DFT results

According to PBEsol on HSE06 geometries, a N–S defect pair (N_As–S_As) in ZB gallium arsenide (charge 0, spin 1/2, about Cs symmetry) (remark: this charge is never the stable one; probably depends on the cell's size) has a total spin-up minus spin-down population of the As atoms of 0.36 electrons, a total spin-up minus spin-down population of the Ga atoms of 0.52 electrons, a total spin-up minus spin-down population of the N atoms of 0.07 electrons and a total spin-up minus spin-down population of the S atoms of 0.04 electrons.
At the HSE level, As on Si's site next to S on Si's site in diamond cubic Si (space group Fd-3m) (charge 0, spin 1/2, about Cs symmetry) (remark: the cell is far too small for this state) shows a total spin-up minus spin-down population of the As atoms of 0.01 electrons, a total spin-up minus spin-down population of the S atoms of 0.03 electrons and a total spin-up minus spin-down population of the Si atoms of 0.96 electrons.
According to r2SCAN on HSE06 geometries, O-site As in bixbyite indium oxide (charge +2, spin 1/2, about C1 symmetry) (remark: this charge is never the stable one) has a total spin-up minus spin-down population of the As atoms of 0.56 electrons, a total spin-up minus spin-down population of the In atoms of 0.08 electrons and a total spin-up minus spin-down population of the O atoms of 0.36 electrons.
At the HSE level, an As–Fe defect pair (As_N–Fe_Ga) in hexagonal gallium nitride (charge +1, spin 2, about C3v symmetry) (remark: may be spin-contaminated) shows a total spin-up minus spin-down population of the As atoms of -0.22 electrons, a total spin-up minus spin-down population of the Fe atoms of 3.68 electrons, a total spin-up minus spin-down population of the Ga atoms of 0.09 electrons and a total spin-up minus spin-down population of the N atoms of 0.45 electrons.
According to DD-PBE0 on HSE06 geometries, As on Si's site next to Hf on Si's site in α-quartz SiO2 (space group P3221) (charge 0, spin 1/2, about C1 symmetry) (remark: this charge is never the stable one) has a total spin-up minus spin-down population of the As atoms of 0.45 electrons, a total spin-up minus spin-down population of the Hf atoms of 0.00 electrons, a total spin-up minus spin-down population of the O atoms of 0.54 electrons and a total spin-up minus spin-down population of the Si atoms of 0.02 electrons.